Calculated properties

K2Se2O7 (space group C2/c) by the study of doping limits (r2SCAN, against HSE06's band edges) => p-type doping limit above the valence-band top 1.61 eV
MgSnAsP (space group Cc) by the study of doping limits (r2SCAN, against HSE06's band edges) => p-type doping limit above the valence-band top 0.53 eV, n-type doping limit below the conduction-band bottom -0.061 eV
Zn3BeS4 (space group I-42m) by the study of doping limits (r2SCAN, against HSE06's band edges) => p-type doping limit above the valence-band top -0.21 eV, n-type doping limit below the conduction-band bottom 0.71 eV, higher doping limit 0.71 eV
Mg2CdTeSe2 (space group Cc) by the study of doping limits (r2SCAN+rVV10, against HSE06's band edges) => p-type doping limit above the valence-band top 0.02 eV, n-type doping limit below the conduction-band bottom -0.13 eV, higher doping limit 0.02 eV
Cu2ZnGeTe2S2 (space group P1) by the study of doping limits (r2SCAN, against HSE06's band edges) => p-type doping limit above the valence-band top 0.00 eV, n-type doping limit below the conduction-band bottom 0.73 eV
SrAl2O4 (space group Pnma) by the study of doping limits (r2SCAN, against HSE06's band edges) => p-type doping limit above the valence-band top 1.40 eV, n-type doping limit below the conduction-band bottom 1.97 eV
MgZnSnO4 (space group P4_122) by the study of doping limits (r2SCAN, against HSE06's band edges) => p-type doping limit above the valence-band top 1.61 eV, n-type doping limit below the conduction-band bottom -0.27 eV, lower doping limit -0.27 eV
Ca9Ge3O2 (space group P-3m1) by the study of doping limits (r2SCAN, against HSE06's band edges) => p-type doping limit above the valence-band top -0.20 eV
Ag2Zn2TeO6 (space group C2/m) by the study of doping limits (r2SCAN, against HSE06's band edges) => p-type doping limit above the valence-band top 1.36 eV
BaHgSnS4 (space group Ama2) by the study of doping limits (r2SCAN+rVV10, against HSE06's band edges) => p-type doping limit above the valence-band top 0.94 eV
Ge3TeSe2 (space group C2/m) by the study of doping limits (r2SCAN+rVV10, against HSE06's band edges) => p-type doping limit above the valence-band top -1.52 eV, n-type doping limit below the conduction-band bottom 0.32 eV, lower doping limit -1.52 eV
Al2CS (space group Pna2_1) by the study of doping limits (r2SCAN, against HSE06's band edges) => p-type doping limit above the valence-band top 1.09 eV, n-type doping limit below the conduction-band bottom 0.34 eV, lower doping limit 0.34 eV
MgHgZn2Se4 (space group I-42m) by the study of doping limits (r2SCAN, against HSE06's band edges) => p-type doping limit above the valence-band top 0.00 eV, n-type doping limit below the conduction-band bottom 0.04 eV
MgAl2Se4 (space group I-4) by the study of doping limits (r2SCAN+rVV10, against HSE06's band edges) => p-type doping limit above the valence-band top 1.08 eV, n-type doping limit below the conduction-band bottom 0.59 eV
Ba4Lu6O13 (space group Iba2) by the study of doping limits (r2SCAN, against HSE06's band edges) => p-type doping limit above the valence-band top 0.39 eV, lower doping limit 0.39 eV
CaIn2Se4 (space group Cccm) by the study of doping limits (r2SCAN+rVV10, against HSE06's band edges) => p-type doping limit above the valence-band top 0.36 eV
BeAl2SiN4 (space group Pc) by the study of doping limits (r2SCAN, against HSE06's band edges) => p-type doping limit above the valence-band top 2.25 eV, n-type doping limit below the conduction-band bottom 2.03 eV
AgCuZnSnTe4 (space group I-4) by the study of doping limits (r2SCAN+rVV10, against HSE06's band edges) => p-type doping limit above the valence-band top -0.04 eV, n-type doping limit below the conduction-band bottom 0.562 eV
CuIn3Sb2Te2 (space group C2) by the study of doping limits (r2SCAN+rVV10, against HSE06's band edges) => p-type doping limit above the valence-band top 0.11 eV, n-type doping limit below the conduction-band bottom 0.08 eV
CuAu-ordered GaAlAs2 by the study of doping limits (r2SCAN, against HSE06's band edges) => p-type doping limit above the valence-band top -0.49 eV, n-type doping limit below the conduction-band bottom -0.28 eV
CuMg2InSe4 (space group I-42m) by the study of doping limits (r2SCAN+rVV10, against HSE06's band edges) => p-type doping limit above the valence-band top 0.68 eV, n-type doping limit below the conduction-band bottom 0.281 eV
CaZn2Sb2 (space group P-3m1) by the study of doping limits (r2SCAN, against HSE06's band edges) => p-type doping limit above the valence-band top -0.80 eV, n-type doping limit below the conduction-band bottom 0.05 eV, lower doping limit -0.80 eV
Ca2V2O7 (calcium pyrovanadate) (space group C2/m) by the study of doping limits (r2SCAN, against HSE06's band edges) => p-type doping limit above the valence-band top 1.74 eV, n-type doping limit below the conduction-band bottom 0.04 eV
B6P (space group R-3m) by the study of doping limits (r2SCAN, against HSE06's band edges) => p-type doping limit above the valence-band top -0.86 eV, n-type doping limit below the conduction-band bottom 0.05 eV